Simulation summary

| Crystal | Space group | Case | Functional | Remark | Result |
|---|---|---|---|---|---|
| Cu2O | Pn-3m | Cl on O's site next to Zn on Cu's site, charge 0, atom: Cl with 5 Cu at 2.18 to 2.71 Å, part of the defect | r²SCAN ΔSCF | such values missed their lab check, which had only other elements | core-level Cl 2p binding-energy shift (relative to Cl on O's site at charge +1) -3.26 eV; initial-state part of the Cl 2p shift (relative to Cl on O's site at charge +1) -3.12 eV; final-state (screening) part of the Cl 2p shift (relative to Cl on O's site at charge +1) -0.14 eV |
| bare Ir(111) | - | ordered monolayer of the sulfonic acid C12H26O3S (R-SO3H → RSO3* + ½ H2, R = dodecyl), 5.24 molecules per nm², 1 per cell | r²SCAN+rVV10 on rev-vdW-DF2 geometries | not checked against measurements | work function of the uncoated surface 5.64 eV |
| reaction Cu(hfac)(vtms)* + H* → Cu(vtms)* + Hhfac* on Al/Cu-terminated η2-CuAl(001) (axes b < c < a) | - | Hhfac: hexafluoroacetylacetone (enol), hfac: hexafluoroacetylacetonate, vtms: vinyltrimethylsilane, SiC5H12 | harmonic transition-state theory on RPBE//rev-vdW-DF2 | the saddle is only one stage's, and another may be higher; DFT didn't follow the whole path | log10 of the forward rate constant in s⁻¹ (200 °C, per site at unit coverages) -2.5; log10 of the forward rate constant in s⁻¹ (300 °C, per site at unit coverages) 0.2; log10 of the forward rate constant in s⁻¹ (400 °C, per site at unit coverages) 2.0; log10 of the backward rate constant in s⁻¹ (300 °C, per site at unit coverages) -1.0 |
| fivefold site on the (100) surface of ScF<sub>3</sub> | - | reaction Sc* + 3 F* + CF3COOH(g) → Sc vacancy + ScF2(CF3COO)(g) + HF(g) at a top Sc atom (originally bonded to 5 F), cell area 1.62 nm² | ωB97M-V//r²SCAN+rVV10 | r2SCAN+rVV10 missed its lab check on which materials etch; includes a rearrangement of the surface; the vacancy's form may be peculiar to r2SCAN+rVV10 | overall reaction energy per atom removed 5.11 eV |
| reaction of Ru(cymene)(chd) with OH in the gas phase to form Ru(cyclo[C(CH(CH<sub>2</sub>)(CH<sub>3</sub>))CHCHC(CH<sub>3</sub>)CHCH])(chd) + H<sub>2</sub>O | - | chd: 1,3-cyclohexadiene, cymene: p-cymene | transition-state theory with Eckart tunneling on PBE0-D3(BJ)//ωB97X-D3(BJ) | not checked against measurements | log10 of the rate constant in cm³ molecule⁻¹ s⁻¹ (100 °C, high-pressure limit) -11.2; log10 of the rate constant in cm³ molecule⁻¹ s⁻¹ (200 °C, high-pressure limit) -11.6; log10 of the rate constant in cm³ molecule⁻¹ s⁻¹ (300 °C, high-pressure limit) -11.8; log10 of the rate constant in cm³ molecule⁻¹ s⁻¹ (400 °C, high-pressure limit) -12.0 |
| amorphous Ga-Zn oxide (Ga:Zn = 1:5) | - | Zn atom (bonded to 4 O; 3.10 Å from the defect) at an O vacancy (charge 0; the missing O was bonded to 2 Ga and 1 Zn; nearest metals Ga at 1.3 Å, Ga at 1.5 Å, Zn at 2.6 Å, Zn at 3.1 Å and Zn at 3.1 Å) | r2SCAN meta-GGA | such values missed their lab check; a learned potential made the glass | quadrupole coupling C_Q of ⁶⁷Zn 11.2 MHz; field-gradient asymmetry η 0.11 |
| arsenic vacancy with an added hydrogen atom near the interface of Al<sub>2</sub>O<sub>3</sub> deposited on cation-terminated In<sub>0.5</sub>Ga<sub>0.5</sub>As(001) | - | 4.9 Å inside In<sub>0.5</sub>Ga<sub>0.5</sub>As from interface 1, the cation-terminated top In<sub>0.5</sub>Ga<sub>0.5</sub>As (001) surface capped by Al<sub>2</sub>O<sub>3</sub> | r2SCAN meta-GGA | one site in one model; shallow levels aren't counted | stable charge with the Fermi level at the VBM of In0.5Ga0.5As 2 e; stable charge with the Fermi level at the CBM of In0.5Ga0.5As 0.00 e |
| HfZrO<sub>4</sub> | Pc | substitutional Ta impurity at the Hf site paired with a substitutional Al impurity at the Hf site, polar orthorhombic polymorph, (001) planes occupied alternately by hafnium and zirconium, defect with net charge +1, electron spin 1/2 and symmetry close to C1 | r²SCAN on HSE06 geometries | - | net spin on all the Al atoms -0.01 electrons; net spin on all the Hf atoms -0.01 electrons; net spin on all the O atoms 1.03 electrons; net spin on all the Ta atoms 0.00 electrons; net spin on all the Zr atoms -0.01 electrons |
| Ga-Zn-O in the amorphous phase (Ga:Zn at. ratio 2:1) | - | Ga atom (bonded to 4 O; to 5 O without the defect; 2.77 Å from the defect) at an O vacancy with one H 4.1 Å away (charge -1; as H on metal; the missing O was bonded to 2 Ga and 1 Zn; the metals nearest to the vacant site are Zn at 1.3 Å, Ga at 1.4 Å, Ga at 2.5 Å, Ga at 3.3 Å and Ga at 3.7 Å) | LAK on r²SCAN geometries | such values missed their lab check; a learned potential made the glass; metals trap two of the electrons; includes a lasting rearrangement of the glass | quadrupole coupling C_Q of ⁷¹Ga -30.4 MHz |
| β-phase Si<sub>3</sub>N<sub>4</sub> (0001) surface with areal densities of 6.0 NH<sub>2</sub>/nm² and 6.0 NH/nm² | - | band of the N-H stretch of NH bonded to two Si (one mode per cell) at the reacting site after the step N-H* + B2H6 → N-B2H5* + H2, simulation cell of 1.5 nm² | r²SCAN+rVV10 | the product may have lower forms | mean length of the stretching bonds 1.013 Å; Cartesian force constant between the bond's two atoms (along the bond) 40.7 eV/Å² |
| an O vacancy with added NH near the interface of amorphous La2O3 on amorphous SiO2 | - | 1.8 Å into the amorphous La2O3 from interface 1 | HSE06 hybrid DFT | one site in one model; the passivant doesn't stay bonded at the defect; includes a wider rearrangement of the stack; an unsure charge correction; this method missed its lab check | transition level above valence band of amorphous La2O3 (+6/+4) 1.98 eV; transition level above valence band of amorphous La2O3 (+4/0) 2.30 eV |
| Ni3Al | Pm-3m | L12 structure, in tension along [110], other stresses relaxed | RPBE | not checked against measurements | engineering tensile strain at the peak stress 7.5 % |
| 4H-SiC | - | substitutional Sc impurity at the Si site paired with a substitutional Cl impurity at the C site, ground-state configuration in each charge state | HSE06 hybrid DFT | not checked against measurements | relaxation volume (charge +2, Fermi level at the valence band top) 18.3 Å³; relaxation volume (charge +2, Fermi level at the conduction band bottom) 19.0 Å³; slope of the formation energy with tensile biaxial strain in the (001) plane (charge +2, Fermi level at the valence band top) -712 meV/%; slope of the formation energy with tensile strain under uniaxial stress along [100] (charge +2, Fermi level at the valence band top) -282 meV/% |
| B1 ZrN | - | substitutional Fe impurity at the Zr site | DFT (PBEsol) | not checked against measurements | change in formation energy at a hydrostatic volume change of -1.5% -90 meV; change in formation energy at a hydrostatic volume change of +1.5% 78 meV; change in formation energy at -2% biaxial strain in the (001) plane -268 meV; change in formation energy at -1% strain under uniaxial stress along [100] -50 meV; change in formation energy at +1% strain under uniaxial stress along [100] 24 meV |
| InAlP<sub>2</sub> (P-4m2) with a substitutional Be concentration of 6.8×10²⁰/cm³ (6.25% of Al lattice sites) | - | atomically ordered alloy, neutral dopants on a regular lattice, r2SCAN cell of the dopant-free crystal, SOC off | LAK on r²SCAN geometries | the same calculation in HSE06 missed its lab check | optical effective mass of the holes 0.717 m_e; unscreened plasma energy 1.14 eV |
| SnSSe (S/Sn/Se, bottom to top) atop monolayer SnS<sub>2</sub>, AbC AcB stacking | - | stacking written from the bottom layer up, anion sites capitalized, lattice mismatch fully accommodated by strain | optB86b-vdW | not checked against measurements | electrostatic potential step (vacuum above minus below) 355.5 mV; interlayer shear mode of rigid layers 19.2 cm-1; interlayer breathing mode of rigid layers 30.4 cm-1 |
| product complex of the gas-phase ligand exchange Cu(dmap)2 + AlH(CH3)2 → CuH(dmap) + Al(dmap)(CH3)2 | - | doublet; dmap: 1-dimethylamino-2-propoxide | PBE0-D3(BJ)//ωB97X-D3(BJ) | not checked against measurements | enthalpy at 298 K relative to the separated reactants -249.3 kJ/mol |
| F on O's site in amorphous In-Ga-Zn oxide (In:Ga:Zn = 4:2:3) | - | at an O site originally bonded to Zn at 2.08 Å, In at 2.11 Å, In at 2.18 Å, In at 2.21 Å | HSE06 (relaxed in HSE06) | a learned potential made the glass; not checked against measurements; one site in one model | Fermi level, counted upwards from the conduction band minimum, at which the ion takes two electrons and parts into a neutral O vacancy and a distant ion (charge +1) 0.58 eV |
| TiAlN<sub>2</sub> | I4<sub>1</sub>/amd | vacancy-assisted Pd migration, alloy with ordered site occupancy, diffusing atom at a N lattice site, forming a pair with a missing N atom | PBEsol on r²SCAN geometries | the same calculation in r2SCAN missed its lab check | activation energy of diffusion at a fixed vacancy concentration 2.63 eV |
| clean Cu(111) | - | surface Cu atom (bonded to 9 Cu, and to O of the adsorbate; 0.1 Å above the adsorbate-free surface's top heavy atom; one of 2 alike) beside intact adsorbed SiMe(OMe)3, surface concentration Γ = 1.14 nm⁻² | PBEsol ΔSCF on r²SCAN+rVV10 geometries | its lab check passed, but had no case like this | core-level Cu 2p3/2 binding energy (from the Fermi level, calibrated to one measured line) 932.46 eV; core-level Cu 2p3/2 binding-energy shift (relative to the substrate's own line) -0.35 eV |
| In-Zn-O in the amorphous phase (In:Zn at. ratio 1:3) | - | O atom (bonded to 4 Zn; 2.56 Å from the defect) at an O vacancy holding two H (charge 0; as two H on metals; the missing O was bonded to 1 In and 3 Zn; nearest metals In at 2.0 Å, Zn at 2.1 Å, Zn at 2.1 Å, Zn at 2.3 Å and In at 3.3 Å) | r2SCAN meta-GGA | not checked against measurements; a learned potential made the glass; with the core hole its sign may differ | initial-state O 1s binding-energy shift (relative to its element's mean in the defect-free film) 0.06 eV; initial-state O 1s binding-energy shift (relative to the same atom without the defect) -0.03 eV |
| GaAlAs<sub>2</sub> (P-4m2) with a substitutional Cd concentration of 3.4×10²⁰/cm³ (3.12% of Al lattice sites) | - | atomically ordered alloy, neutral dopants on a regular lattice, r2SCAN cell of the dopant-free crystal, SOC off | TASK on r²SCAN geometries | not checked against measurements | band velocity relative to the undoped band's (corrected for the array's band folding, at the Fermi surface) 0.87; spectral weight kept by the unfolded band (at the Fermi surface) 73 %; share of the band on Cd (at the Fermi surface) 4.7 %; share of the band on the replaced atom before doping (at the Fermi surface) 0.2 % |
| wurtzite AlN | P63mc | C on N's site next to Sc on Al's site, charge 0, spin 1/2, about C3v symmetry, nucleus: Al with 4 N at 1.90 to 1.91 Å, 2.84 Å from the atom with the most spin | r²SCAN on HSE06 geometries | - | quadrupole coupling eQVzz/h of ²⁷Al 2.75 MHz; net spin on the atom (in its Voronoi cell) 0.001 electrons |
| hydroxyl-covered monoclinic ZrO<sub>2</sub>(001) with a bridging OH density of 7.5 × 10¹⁴ cm⁻² | - | C atom (in C2H3O2; bonded to 2 O and C) of reacted acetic acid (split into C2H3O2 (on Zr) and H (on O)), surface concentration Γ = 0.93 nm⁻² | PBEsol ΔSCF on r²SCAN+rVV10 geometries | its lab check passed, but had no case like this; other products may be lower; less sure, as electrons probably drifted into a level that the hole pulls down | core-level C 1s binding energy (from the vacuum level of the adsorbate-free surface, calibrated to one measured line) 293.34 eV |
| Ag substituting for Co at the coincidence interface of Si-terminated CoSi2(111) with Ta-terminated WC-type TaN(0001) | - | one solute atom per 0.86 nm², matched at 7:12 surface cells, rotated by 10.9°, TaN strained by -2.2% and -2.2% | r2SCAN meta-GGA | this method missed its lab check; an idealized interface, with no sites tried inside the TaN; the conductor would break within itself first | Rice-Wang change in the work of separation per solute atom (negative if embrittling) (solute on the TaN fracture surface) -1.05 eV; change in the work of separation per area (solute on the TaN fracture surface) -0.20 J/m² |
| a 5-atom Ni cluster on TiN(111), with a full layer of F in the places of the next N | - | lowest flat-lying form | r²SCAN+rVV10 | an idealized termination; the flat form isn't level | shortest Ni-Ni distance within the cluster 2.21 Å; shortest distance to a surface F atom 2.08 Å; net Bader charge on the cluster 0.40 e; net Hirshfeld spin moment on the cluster 5.7 μB; adhesion energy against the free cluster frozen in this shape (positive if bound) 1.01 eV |
| C at an interstitial site near the interface between (0001)-oriented 4H-SiC and its Al<sub>2</sub>O<sub>3</sub> overlayer | - | 3.6 Å into the 4H-SiC from interface 2, the C face, (000-1), of 4H-SiC against Al2O3, bonded to 1 C + 3 Si at charge +2, bonded to 1 C + 3 Si at charge -2 | HSE06 hybrid DFT | one site in one model; a metastable level; includes a wider rearrangement of the stack; not converged with the cell's size; this method missed its lab check | vertical level above valence band of 4H-SiC (charge +1 to 0) 1.78 eV; relaxation energy after the vertical transition (charge +1 to 0) 0.92 eV; vertical level above valence band of 4H-SiC (charge 0 to +1) 0.01 eV; relaxation energy after the vertical transition (charge 0 to +1) 0.85 eV; mass-weighted displacement ΔQ between the charge states (+1/0) 1.7 amu^½ Å |
| bare Pd(111) | - | C atom (bonded to 3 C, and to Pd of the surface) of intact adsorbed Ru(EtCp)2, coverage 0.95 per nm² | r²SCAN+rVV10 | partly dissociated, with a bond stretched by over 18% | shortest bond length C-C 1.46 Å; longest bond length C-C 1.51 Å; bond length C-Pd (to the surface) 2.17 Å; height above the adsorbate-free surface's top heavy atom 2.4 Å |
| SiO<sub>2</sub>(101) (α-cristobalite, 4.9 single silanols/nm²) | - | band of the bend of OH bonded to Si (mixed with the Si-O stretch of OH bonded to Si; motion of the slab's own bonds; 6 modes per cell) at the reacting site after the step O-SiMe3* + WF6 → O-WF5* + SiMe3F (earlier: SiMe3(NMe2) binds at O-H and loses NMe2 as HNMe2), simulation cell of 1.6 nm² | r²SCAN+rVV10 | the product may have lower forms | share of the named motion in the band 60 % |
| hydrogenated amorphous silicon carbonitride (a-SiCN:H, 21 at.% H, Si<sub>46</sub>N<sub>32</sub>C<sub>26</sub>H<sub>28</sub> cell) | - | reaction Si-C + HCl → Si-Cl + H-C of one molecule with one Si-C bond, one 1.94 Å bond chosen for a low-energy saddle point, first shell 2 N + 2 C around the attacked Si and 4 Si around the leaving C, whose remaining bonds make angles of 85°, 91° and 134° with that bond | r²SCAN on r²SCAN+rVV10 geometries | barely checked against measurements; the glass is a bond-switching model; this glass's gap and easiest reactions may be those of defects; probably about 0.2 eV too low, to judge by coupled cluster on molecules; the highest of 2 saddles; a higher saddle may lie on the way | transition-state energy (relative to the free gas and the empty glass) 1.08 eV; activation barrier (from the molecule's lowest state beside the bond) 1.38 eV |
| oxygen vacancy in amorphous In–Hf–Zn–O (In:Hf:Zn = 3:1:2) | - | site average | HSE06 + transition-state theory with r²SCAN prefactors | a learned potential made the glass; not checked against measurements | log10 of the lowest-barrier hop's rate per second (charge +2, the vacancy moves, at 100 °C) 5.5 |
| I-substituted ZnTe (F-43m, Te-site dopant fraction 6.25%, dopant concentration 1.1×10²¹ cm⁻³) | - | ordered neutral dopants, r2SCAN+rVV10 lattice parameters of the pristine host, spin-orbit coupling neglected | TASK on r²SCAN geometries | not checked against measurements | dopant scattering potential for electrons (rms matrix element times cell volume, between states 1.03 Å⁻¹ apart and 0.39 eV from the band edge) 25 eV Å³ |